Calculated properties

Formula, Space group, Functional, Result
ClF₅Mn₃, No. 65, r²SCAN+U, effective density of valence states at 300 K 2.4e+20 per cm³; distance to the next valence band of its spin 0.04 eV; distance to the valence top of the other spin 0.40 eV
CuPdSr, No. 74, r2SCAN, mean Bader charge (Sr) 1.26 e; mean Bader charge (Pd) -0.90 e; mean Bader charge (Cu) -0.36 e
CrO₆PtTa, No. 102, r²SCAN+U, Curie Weiss temperature -35 K
NiSb2F8·6H2O, P21/c, r²SCAN+U+rVV10, volume 10 Å³/atom